Calculated properties

Compound & Symmetry & System & Functional & Remark & Result \\
\hline
3C-SiC & F-43m & interstitial H & r2SCAN with HSE06 band edges & - & (+/−) defect level above the top of the valence band 1.80 eV; (+/−) defect level below the bottom of the conduction band 0.43 eV \\
beta-silicon nitride & - & Sr atom occupying a Si lattice site (SrSi) & HSE06 & a charge may not be stable; the host's gap may be too narrow & (−/2−) defect level above the top of the valence band 2.24 eV; (−/2−) defect level below the bottom of the conduction band 3.53 eV \\
anatase titanium dioxide & I41/amd & Fe atom occupying a Ti lattice site (FeTi), ground-state structure at each charge state q & DD-r2SCAN & not checked against measurements & (0/−) defect level above the top of the valence band 1.26 eV; pressure coefficient of the (0/-1) charge transition level with respect to the valence band edge 19 meV/GPa; pressure derivative of the (0/-1) level depth below the conduction-band minimum -20 meV/GPa \\
a vacancy of S in free-standing monolayer GeS (puckered) & - & - & dielectric-dependent range-separated hybrid r2SCAN & the defect holds the carrier little better than the perfect sheet does; an unsure charge correction; a charge is only barely stable; such values missed their lab check & (−/2−) defect level above the top of the valence band 3.15 eV; (−/2−) defect level below the bottom of the conduction band 0.31 eV; position of the -1/-2 defect transition level relative to E_vac -3.00 eV \\